Computed values

Crystal & System & Method & Remark & Result \\
\hline
thermal ALD of TaSi$_{2}$ on Si-terminated TaSi$_{2}$(10$\bar{1}$2) using Ta(CH$_{3}$)$_{3}$Cl$_{2}$ and then SiH$_{2}$I$_{2}$ & doses: 10 Pa for 2 s then 100 Pa for 10 s, with 5 s purges & a mean-field microkinetic model on optB88-vdW//rev-vdW-DF2 (worse than guessing on published processes) & this model missed its lab check; the model has no sink for the precursor's carbon, so any that stays limits growth; some by-products' volatility is assumed; saturation is unsure, as dense layers rebuild the surface; no growth of TaSi2, with solid SiC favoured; that may be false, as this functional puts deposition too far uphill; not yet steady & net areal density of Si atoms added per cycle at 100 °C 0.0055 atoms/nm²; net areal density of Ta atoms added per cycle at 100 °C 0.00 atoms/nm² \\
thermal ALD of TiSi2 on Si-terminated C49-TiSi2(021) (axes a < c < b) from TiCl4, then SiH4, then H2 & doses: 10 Pa for 2 s then 100 Pa for 10 s then 100 Pa for 10 s, with 5 s purges & a mean-field microkinetic model on optB88-vdW//rev-vdW-DF2 (worse than guessing on published processes) & this model missed its lab check; some by-products' volatility is assumed; self-limited growth & net areal density of Si atoms added per cycle at 300 °C 0.80 atoms/nm²; net areal density of Ti atoms added per cycle at 300 °C 0.40 atoms/nm²; net areal density of Si atoms added per cycle at 400 °C 3.9 atoms/nm²; net areal density of Ti atoms added per cycle at 400 °C 2.0 atoms/nm² \\
thermal ALD of WSi2 on Si-terminated tetragonal WSi2(112) from W(C6H6)2, then SiH4 & doses: 10 Pa for 2 s then 100 Pa for 10 s, with 5 s purges & a mean-field microkinetic model on rev-vdW-DF2 (worse than guessing on published processes) & this model missed its lab check; the model has no sink for the precursor's carbon, so any that stays limits growth; saturation is unsure, as dense layers rebuild the surface; no growth of WSi2, with solid SiC favoured; that may be false, as this functional puts deposition too far uphill; not yet steady; the lack of growth may be false, as a ligand can't leave in the model & net areal density of Si atoms added per cycle at 200 °C 0.00 atoms/nm²; net areal density of W atoms added per cycle at 200 °C 0.00 atoms/nm² \\